Computed values

Compound; Space group; System; lab value; Theory; Calculated band gap [eV]
InAlN2; P3m1; -; Al0.5In0.5N (alloy, wurtzite, P63mc): optical gap = 2.56 eV (film, sputtered on sapphire, degenerate n-type 10^20-10^21 cm-3, Burstein-Moss shifted); PBE0@PBE; 2.26
Na2Pt; P63/mmc; -; -; DFT-HSE06; 0.00
W2Se3S; R3m, No. 160; -; -; HSE06@PBE; 1.42
Zr3HfO8; Pm-3m, No. 221; -; -; DFT-HSE06; 5.04
TiZr2TaSi4; Pmm2; -; -; DFT-PBEsol; 0.00
MoWS3Se; P3m1, No. 156; +1% (0001) biaxial strain, out-of-plane dimension fixed; -; DFT-PBEsol; 0.72
GaInSbAs3; P3m1, No. 156; fixed InGaAlAs3 cell; -; PBE+D3; 0.00
SnGeSi6; P-42m, No. 111; P = 1.5 GPa; -; DFT-PBEsol; 0.00